First-principles data

pristine monoclinic ZrO2(-111), Cl atom (bonded to 2 Zr of the surface) of reacted SiMeCl3 (split into CH3Cl2Si (on O and Zr) and Cl (on Zr)), 0.75 nm⁻² coverage by r2SCAN+rVV10 (remark: other products may be lower) -> shortest Cl–Zr bond length to the surface 2.64 Å, longest Cl–Zr bond length to the surface 2.93 Å, height above the topmost non-hydrogen atom of the adsorbate-free surface 0.9 Å